Formula	Space group	Case	Theory	Remark	Result
(101)-oriented alpha-cristobalite SiO$_{2}$ with 4.9 Q3 Si-OH surface sites per nm²	-	band of the O-H stretch of weakly hydrogen-bonded OH bonded to Si (the higher in wavenumber of 2 such; 3 modes per cell) at the reacting site before the step O-H* + Si(nPr)(OMe)3 → O-Si(nPr)(OMe)2* + MeOH, 1.6 nm² per periodic cell	rev-vdW-DF2	such values missed their lab check in r2SCAN+rVV10	intensity-weighted mean harmonic frequency 3622 1/cm
bare Au(111)	-	ordered monolayer of the phosphonic acid C4H11O3P (R-PO(OH)2 → RPO3* + H2, R = butyl), 3.92 molecules per nm², 2 per cell	rev-vdW-DF2	not checked against measurements; without the herringbone reconstruction	grafting energy per molecule from the vapour onto the ungrafted surface (favourable when negative) 0.95 eV; monolayer formation energy per unit area from the uncoated surface and the gas (negative if favourable) 3.7 eV/nm²; work function of the bare surface 5.49 eV
HfC	Fm-3m	dissolved Al, rich limits set by the pure elements or spontaneous vacancies, ignoring other compounds	PBEsol on r²SCAN geometries	not checked against measurements	equilibrium activation energy for diffusion by the interstitial mechanism, relative to its most stable site (Hf-rich limit) 5.32 eV; equilibrium activation energy for diffusion by the interstitial mechanism, relative to its most stable site (C-rich limit) 6.54 eV
defect complex of C_O and H near the interface of amorphous HfO$_{2}$ on amorphous In$_{3}$GaZn$_{2}$O$_{8}$	-	in the amorphous In$_{3}$GaZn$_{2}$O$_{8}$, 2.5 Å away from interface 1	DFT-r2SCAN	one site in one model; includes a wider rearrangement of the stack; not checked against measurements	binding energy E$_{b}$ referenced to an isolated H atom, positive for a bound state, with the defect charge unchanged at +1 3.15 eV; binding energy E$_{b}$ referenced to an isolated H atom, positive for a bound state, with the defect charge unchanged at 0 3.42 eV
orthorhombic (Pca2_1) Hf$_{0.5}$Zr$_{0.5}$O$_{2}$(001) ferroelectric capacitor with Ti-terminated TiN(111) electrodes at zero bias	-	8 cation layers, ordered alloy, rock-salt TiN pseudomorphic to the film, abrupt, single domain, P = 0 for cubic fluorite, electrode metal of the first plane at the top interface substituted by W, P pointing at the top interface	r²SCAN+rVV10	not checked against measurements	out-of-plane electric field in the film (negative when opposite to the polarization) 3.6 MV/cm
the reaction MoO2F2* + B* → MoO2F* + BF* on Mo(110) precovered with 23.2 B per nm²	-	1.12 nm² cell	harmonic transition-state theory on optB88-vdW//rev-vdW-DF2	the same calculation in rev-vdW-DF2 missed its lab check on clean surfaces' barriers; may be too fast, as any rise to the separated fragments isn't counted	log10 of the forward rate constant in s⁻¹ at 200 °C, per site at unit coverages 0.0; log10 of the forward rate constant in s⁻¹ at 300 °C, per site at unit coverages 2.2; log10 of the forward rate constant in s⁻¹ at 400 °C, per site at unit coverages 3.8
GaAs	-	complex formed by an As vacancy and Si at the Ga position, charge +1, spin 1/2, about Cs symmetry, nucleus: Si with 3 As at 2.39 Å, part of the defect and with the most spin	r²SCAN on HSE06 geometries	this charge is never the stable one; the isotropic part lacks core polarization	isotropic hyperfine interaction with the ²⁹Si nucleus -570 MHz; axial spin-dipolar term b of the ²⁹Si A-tensor (A∥ = a$_{iso}$ + 2b) -42.6 MHz
adsorbed W monomer on Cu(110) stretched biaxially by 3%	-	-	transition-state theory on RPBE with r²SCAN+rVV10's prefactor	not checked against measurements; the adatom is metastable, as it's lower once it enters or rearranges the surface; functionals disagree on its spin	per-path rate constant for hopping in the direction with the second-lowest barrier at 25 °C 9.5e-15 s⁻¹; per-path rate constant for hopping in the direction with the second-lowest barrier at 100 °C 1.9e-09 s⁻¹; per-path rate constant for hopping in the direction with the second-lowest barrier at 250 °C 0.0020 s⁻¹; per-path rate constant for hopping in the direction with the second-lowest barrier at 400 °C 4.4 s⁻¹
fivefold site of GaF$_{3}$(01$\bar{1}$2)	-	ligand transfer F* + HBr → Br* + HF, which hands Br to a top Ga atom (originally bonded to 5 F), 2.01 nm² slab cell	r²SCAN+rVV10	-	zero-point energy correction to the reaction energy, from separated reactants to separated products 0.05 eV
aqueous cleavage of the Ge-O bond of Ge(GeH3)3-OGeH3 (a cluster model of germanium's native oxide) by HF with H3O⁺	-	with 3 extra water molecules treated explicitly, 1 mol L⁻¹ preassembled etchant, via an associative pathway	ωB97M-V/SMD//B3LYP-D4	this method missed its lab check; no saddle was found, so a constrained structure stands in for it	relative free energy of TS2 at 25 °C (Ge-O cleavage, separated reactants taken as zero) -1.3 kJ mol⁻¹
MoN	Pnma	He migration by the interstitial mechanism, in the fastest direction, along [010], under 1 bar of He, as if the solution stayed dilute and no compound formed	PBEsol + harmonic transition-state theory on rescaled r²SCAN geometries and vibrations	not checked against measurements; the defect's cell may have distorted, which slightly raises its energy	log10 permeability in atoms/(m·s) at 100 °C -65.3; log10 permeability in atoms/(m·s) at 400 °C -29.3; log10 permeability in atoms/(m·s) at 800 °C -12.6
aqueous-phase hydrolysis of the Ge-O linkage by water in the GeH(SiH$_{3}$)$_{2}$-OH cluster representing SiGe	-	extra explicit H2O: 3, medium: pure water, mechanism: associative	ωB97M-V/C-PCM//B3LYP-D4	this method missed its lab check	ΔG of the reactant complex vs. separated reactants (25 °C) 16.3 kJ mol⁻¹; ΔG(INT) vs. separated reactants (adduct, 25 °C) 107.5 kJ mol⁻¹; Gibbs free energy change from the separated reactants to the product complex at 25 °C 17.4 kJ mol⁻¹
Ga$_{2}$O$_{3}$ with an amorphous structure	-	O atom (bonded to 3 Ga; 3.23 Å from the defect) (the higher in coupling of 2 such) at interstitial H (charge -1; as a hydroxyl; nearest metals Ga at 2.4 Å, Ga at 2.6 Å, Ga at 2.6 Å, Ga at 2.7 Å and Ga at 2.8 Å)	DFT-r2SCAN	such values missed their lab check; a learned potential made the glass; metals trap two of the electrons; includes a lasting rearrangement of the glass	C_Q(¹⁷O) 6.62 MHz; η (EFG) 0.76
Si	-	complex formed by Te on a lattice site and Al on a lattice site, charge 0, spin 1/2, about C3v symmetry, nucleus: Al with 3 Si at 2.40 Å and 1 Te at 2.69 Å, part of the defect, 4.27 Å from the atom with the most spin	DFT-HSE06	the cell is far too small for this state; the isotropic part lacks core polarization	²⁷Al principal hyperfine constant A$_{ii}$ (smallest in magnitude) 5.45 MHz; intermediate-magnitude principal value of the ²⁷Al hyperfine tensor 5.45 MHz; principal ²⁷Al hyperfine coupling of largest magnitude 9.16 MHz
InN	-	B at the In position, q = +1, 1 unpaired electron, B displaced off-site, phonon–carrier scattering neglected, averaged over directions	r²SCAN + T-matrix and Boltzmann transport	this method missed its lab check on dopants that give free carriers; the defect's scattering is probably a little low; leaves out scattering by the defect's spin or reorientation	concentration of defects at which the phonon thermal conductivity at 300 K falls by 10% 3.5e+18 per cm³; concentration of defects at which the phonon thermal conductivity at 300 K falls by 50% 5.1e+19 per cm³
MgO	-	Nb at the Mg position, charge 0, spin 3/2, about Oh symmetry, nucleus: Nb with 6 O at 2.21 Å, part of the defect and with the most spin	PBEsol on HSE06 geometries	transition-metal guests' couplings missed their lab check; the orbital term is left out, and may be large	dipolar ⁹³Nb hyperfine coupling T (A∥ = A$_{iso}$ + 2T) 0.00 MHz
VN	P-6m2	Bi migration by the vacancy mechanism, on N's site, paired with a vacancy of N	DFT-r2SCAN	this method missed its lab check; a structure wasn't relaxed in its final electronic state; an upper bound	diffusion activation energy at constant vacancy concentration 3.30 eV
adsorbed Ti(CH$_{3}$)Cl$_{3}$ reacting with adsorbed H to give adsorbed TiCl$_{3}$ plus adsorbed CH$_{4}$ on the Al-terminated (110) surface of Al$_{3}$Ti precovered with 17.1 H per nm²	-	slab cell with a surface area of 1.4 nm²	r²SCAN+rVV10//rev-vdW-DF2	the same calculation in rev-vdW-DF2 missed its lab check on clean surfaces' barriers; the layer rearranges into a higher form than its reference, and a lower one may exist; the search may have missed a lower arrangement of the layer; it binds differently on the clean surface	ΔE$_{TS}$ relative to the clean surface (gas-phase reference for both) 0.64 eV
OsSi	Pm$\bar{3}$m	-	PBEsol on rescaled r²SCAN geometries	not checked against measurements	area-normalised bulk conductance in the ballistic limit ([1$\bar{2}$1] direction, 300 K) 0.477 ×10¹⁵ S/m²
Mg diffusion along the coincidence interface of Cu(111) with Ta-terminated WC-type TaN(0001)	-	4:3 coincidence cell, rotation angle 30°, TaN strained by -0.6% and -0.6%	RPBE	the same calculation in r2SCAN missed its lab check; an idealized interface	segregation energy from the energetically most favorable site in bulk copper (negative if exothermic) -0.09 eV
PH3 adsorbed on β-Si3N4(0001) with 6.0 Cl and 6.0 NH per nm²	-	coverage 0.67 per nm², intact	r²SCAN+rVV10	-	shortest nonbonded P···Cl distance between adsorbate P and surface Cl 3.54 Å; maximum adsorption-induced P–H bond length change 0.000 Å
aqueous reaction of H$_{2}$O$_{2}$ with GeH(GeH$_{3}$)(OH)-GeH$_{3}$ (a model cluster for germanium) that oxidizes the Ge–Ge bond	-	3 additional H2O treated explicitly, etchant at 1 mol dm⁻³, oxidation in one elementary step as an alternative to the lowest route found	r²SCAN-D4/SMD//B3LYP-D4	this method missed its lab check; ωB97M-V's barriers for Ge and SiGe are far above those from measured etch rates	free energy of activation ΔG$_{act}$ (25 °C, max. rise from reactants or any prior minimum) 109.0 kJ mol⁻¹
bare cubic TaN(100), distorted	-	N atom (bonded to 2 C and Hf, and to Ta of the surface; N-C 1.47 to 1.49 Å, N-Hf 2.28 Å, N-surface Ta 2.32 Å; one of 2 alike) of intact adsorbed Hf(NEtMe)4, coverage 0.65 per nm²	r²SCAN ΔSCF on r²SCAN+rVV10 geometries	not checked against measurements; the thin slab distorts; the surface is metastable, as it has a lower form; the slab is probably too thin, so it may be 0.4 eV off	initial-state part of the N 1s shift (relative to N bonded to 2 C and Hf in gaseous Hf(NEtMe)4, after adding the adsorbate-free surface's work function) 1.58 eV
amorphous In-Ga-Zn oxide (In:Ga:Zn = 1:4:1)	-	Ga atom (bonded to 5 O; 2.72 Å from the defect) at interstitial H (charge +1; as a hydroxyl; nearest metals Ga at 2.2 Å, Zn at 2.4 Å, Ga at 2.7 Å, In at 2.8 Å and In at 2.9 Å)	HSE06 on r²SCAN geometries	such values missed their lab check; a learned potential made the glass	nuclear quadrupole coupling constant C_Q of ⁷¹Ga 16.5 MHz
ZnGaInO$_{4}$	P2/m	complex formed by a Zn antisite on the Ga site and W at the In position, Ga and Zn ordered in rows, charge 0, spin 1, on the In site with 6 O at a mean 2.19 Å, about Cs symmetry, nucleus: W with 6 O at 2.02 to 2.14 Å, part of the defect and with the most spin	DD-PBE0 on HSE06 geometries	sensitive to the k-mesh	site spin magnetisation (Voronoi-cell integration) 1.525 electrons
isolated W adatom on W(110) with 0.25 ML of Ir substituted into the surface layer	-	-	r²SCAN+rVV10	the added element's arrangement is assumed	d$_{TS}$(ad–W), shortest, lowest-barrier hop 2.35 Å; transition-state height above the clean surface's topmost atom, for the lowest-barrier hop 1.83 Å; Bader charge at the transition state for the most favourable hop -0.05 e; unsigned Hirshfeld spin moment of the adatom in the transition state for the easiest hop 0.00 μB
amorphous GeS2	-	reaction S-S + HBr → S-Br + H-S of one molecule with one S-S bond, at one 2.05 Å bond picked for a low transition state, with the attacked S bonded to 1 S and 1 Ge, and the leaving S to 1 S and 1 Ge at an angle of 101° to the bond	PBE0-D3(BJ) on r²SCAN+rVV10 geometries	a learned potential made the glass; the highest of 2 saddles	calculated E$_{g}$ (Γ point, TS) 2.79 eV
Ge-Ge bond oxidation of Ge(GeH$_{3}$)(SiH$_{3}$)(OH)-GeH$_{3}$ (SiGe cluster model) by peracetic acid in aqueous solution	-	3 additional explicit water molecules, 1 M etchant, single-step oxidation	ωB97M-V/C-PCM//B3LYP-D4	this method missed its lab check; the change with temperature is unreliable; ωB97M-V's barriers for Ge and SiGe are far above those from measured etch rates	base-10 logarithm of the per-bond Eyring rate in s⁻¹ at 80 °C and an etchant concentration of 1 mol L⁻¹ -7.5
Co	P6$_{3}$/mmc	uniaxial tension along [0001] superimposed on a constant hydrostatic pressure of 4 GPa, other stress components relaxed, stress and strain relative to the hydrostatic state	DFT-r2SCAN	not checked against measurements; this functional wrongly puts hcp cobalt above fcc, which may make its peak early; in PBEsol an instability sets in before the peak	ideal tensile strength σ$_{ideal}$ at the first Cauchy stress maximum 42.4 GPa; engineering strain at the peak of the tensile stress–strain curve 32.5 %
Ga-Zn-O in the amorphous phase (Ga:Zn at. ratio 5:1)	-	Ga atom (bonded to 4 O; 3.37 Å from the defect) at interstitial H (charge -1; as H on metal; nearest metals Ga at 1.5 Å, Ga at 2.5 Å, Ga at 2.8 Å, Ga at 2.9 Å and Ga at 2.9 Å)	LAK on r²SCAN geometries	such values missed their lab check; a learned potential made the glass; usually not the lowest form at this charge; includes a lasting rearrangement of the glass	nuclear quadrupole coupling constant C_Q of ⁷¹Ga 19.9 MHz
wurtzite BeO	-	B interstitial, defects of charge +3, no scattering by free electrons or holes, mean over crystal directions	r²SCAN + T-matrix and Boltzmann transport	this method missed its lab check on dopants that give free carriers; the defect's scattering is probably a little low	concentration of defects at which the phonon thermal conductivity at 300 K falls by 10% 5e+18 per cm³; concentration of defects at which the phonon thermal conductivity at 300 K falls by 50% 6e+19 per cm³
bare InP(110) facet	-	reaction N2H4 → NHNH2* + H* (dissociative adsorption), in-plane supercell area 1.47 nm²	r²SCAN+rVV10	-	new H-P bond length in the product 1.42 Å; new N-In bond length in the product 2.17 Å